Simulation summary

Calculations on B19 MoPt (r2SCAN-relaxed structure, b < a < c) with r2SCAN + SOC yield a specific Sharvin conductance, (001) plane of 0.430 ×10¹⁵ S/m², a specific Sharvin conductance, (100) plane of 0.721 ×10¹⁵ S/m², a specific Sharvin conductance, (010) plane of 0.812 ×10¹⁵ S/m², a specific Sharvin conductance, (110) plane of 0.869 ×10¹⁵ S/m², a specific Sharvin conductance, (101) plane of 0.643 ×10¹⁵ S/m² and a specific Sharvin conductance, (011) plane of 0.774 ×10¹⁵ S/m².
With HSE06 ΔSCF on r2SCAN+rVV10 geometries, we obtain for a C atom (in C4H10Ga; bonded to 2 H, C and Ga; one of 2 alike) of reacted GaEt3 (split into C4H10ClGa (with Cl from the slab, with no bond to the surface) and C2H5 (on Si)) on (2×1)-reconstructed Si(100) surface with each dimer atom capped by one Cl (coverage 0.85 × 10¹⁴ cm⁻²) (remark: not checked against measurements; other products may be lower) a core-level C 1s binding-energy shift (relative to C bonded to 2 H, C and Ga in gaseous GaEt3) of -0.64 eV.
With PW6B95-D3(BJ)//ωB97X-D3(BJ) (ωB97X-V for some structures), we obtain for the exchange reaction MoF5(g) + Si2H6(g) → MoHF4(g) + SiH3SiH2F(g) (remark: not checked against measurements) a 298 K activation enthalpy for the doublet channel measured from the separated-reactant asymptote of 36.1 kJ/mol.
With hybrid DFT (HSE06), we obtain for Hf0.25Zr0.75O2 (Pca2₁) doped with Ce at 3.12% of the cation sublattice (fully relaxed, single Zr24Hf7CeO64 SQS) (remark: not checked against measurements) a theoretical band gap (counting any defect levels) of 4.15 eV.
Calculations on the jump of one solute Pd atom into a neighboring Nb vacancy in Nb (Im-3m, no. 229) (2.86 Å hop along (0.5, 0.5, 0.5) in fractional coordinates) with DFT (r2SCAN) (remark: not checked against measurements) yield an energy barrier E_b of 1.16 eV.
Calculations on the acid dissociation [Cu(C5H7O2)(H2O)] ⇌ [Cu(C5H7O2)(OH)]⁻ + H⁺ in water (ligand, in any protonation state: acetylacetonate) with ωB97M-V/C-PCM//B3LYP-D4 with no outer waters and a literature proton hydration energy (remark: the same calculation in ωB97M-V/SMD missed its lab check) yield a pKa (25 °C) of 13.2.
With DFT (PBEsol), we obtain for a free-standing 0.69 nm thick (100) film of Co (Fm-3m, no. 225) (4 monolayers, 300 K, transport along [001]) (remark: not checked against measurements; a lower magnetic state may have been missed) a ballistic conductance normalised to width of 14.1 G₀/nm, a ballistic conductance normalised to cross-sectional area of 1.58 ×10¹⁵ S/m², a ballistic conductance per unit area normalised by its bulk value of 0.904, a σ/σ_bulk (same constant τ) of 0.945 and a majority-spin fraction of the ballistic conductance of 33 %.
With LAK ΔSCF on r2SCAN geometries, we obtain for an In atom (with a share of the trapped electrons; neighbours O at 2.08, 2.10, 2.19, 2.27 and 2.38 Å; nearest metal In at 3.05 Å; 5.49 Å from the defect) at interstitial H (charge -1; as a hydroxyl; nearest metals In at 2.6 Å, Ga at 2.6 Å, In at 2.8 Å, In at 2.8 Å and In at 3.1 Å) in amorphous In-Ga-O with In:Ga = 3:1 (remark: not checked against measurements; a learned potential made the glass; it may ionize in a larger cell; metals trap two of the electrons, and in HSE06 such forms are almost never as stable as charge +1; includes a lasting rearrangement of the glass; without the cell's charged background, about 0.2 eV higher per unit of positive charge) a ΔBE(In 3d) relative to the In mean in the defect-free film of -0.90 eV.
With HSE06 ΔSCF on r2SCAN geometries, we obtain for an O atom (neighbours Zn at 1.92 Å (which has 4 O), Zn at 1.92 Å (4 O), In at 2.24 Å (5 O), In at 2.44 Å (6 O)) in amorphous In-Zn-O with In:Zn = 1:1 (no defects, quench #2) (remark: not checked against measurements; a learned potential made the glass) a ΔBE(O 1s) relative to the O mean in the defect-free film of 0.15 eV.
With ωB97M-V//ωB97X-D3(BJ), we obtain for dissociative electron ionisation of an isolated RuOBr2 molecule giving neutral RuOBr, Br⁺ and 2 outgoing electrons (remark: not checked against measurements; a ground state's spin is unsure) a thermochemical threshold at 0 K of 14.57 eV.
With PBEsol ΔSCF on r2SCAN+rVV10 geometries, we obtain for an F atom (in HF, which has no bond to the surface; bonded to H; donating an H bond to O) of reacted F2 (split into HF (with H from the slab, with no bond to the surface) and F (on N)) on β-Si3N4(0001) surface with 6.0 OH and 6.0 NH groups per nm² (coverage 0.67 × 10¹⁴ cm⁻²) (remark: not checked against measurements; the surface is metastable, as it has a lower form; other products may be lower) a F 1s CLS vs. F-bonded F in gas-phase F2 of -5.23 eV.
Calculations on RhH(PF3)4 adsorbed on Rh(111) precovered with 5.1 P per nm² (1.57 nm² cell) with optB88-vdW//rev-vdW-DF2 (remark: the same calculation in rev-vdW-DF2 missed its lab check on clean surfaces) yield an adsorption energy E_ads (negative = bound) of -0.78 eV.
Calculations on single W atom on free-standing ML 1H-MoS2 with one empty S column (at the relaxed adatom position) with r2SCAN+rVV10 yield a Bader partial charge of tungsten of 0.41 e, a Hirshfeld moment on W of 0.00 μ_B, a net spin moment of 0 μ_B, a minimum W–Mo separation of 2.40 angstrom and a minimum W–S separation of 2.57 angstrom.
With DFT (r2SCAN), we obtain for a vacant O site in wurtzite ZnO (spin magnetic moments of 1 and 0 μB in charge states +1 and 0, respectively) (remark: one charge is never the lowest (negative U); such barriers missed their lab check, and real ones can be far lower) a classical electron capture barrier at charge +1 from the configuration coordinate diagram of 0.01 eV.
With transition-state theory on optB88-vdW//r2SCAN+rVV10, we obtain for the reaction O-[C3H9Si]* + AlMe3 → O-AlMe2* + [C3H9Si]Me (AlMe3 = trimethylaluminium) at a full inhibitor layer of (dimethylamino)trimethylsilane (bound by SiMe3(NMe2) + H* → SiC3H9* + C2H7N; 2.8 per nm²), less one molecule per cell, on amorphous SiO2 film surface with an areal OH density of 4.1/nm² (supercell area 1.45 nm², p_gas = 10 Pa) (remark: not checked against measurements; one patch of a glass that a learned potential made; the slab has a lower form; with estimated vibrations) a lg(r_net / s⁻¹) per site, competing pathways excluded, T = 150 °C of -16.4, a lg(r_net / s⁻¹) per site, competing pathways excluded, T = 250 °C of -13.7 and a lg(r_net / s⁻¹) per site, competing pathways excluded, T = 350 °C of -11.7.
With r2SCAN with semicore states, we obtain for an O atom (bonded to 2 In and 1 Zn at 1.87 to 2.10 Å) in amorphous InGaZnO4 (cooled at 270 K/ps) (defect-free, quenched sample 4) (remark: such values missed their lab check; a learned potential made the glass) a ¹⁷O QCC (C_Q) of 3.58 MHz.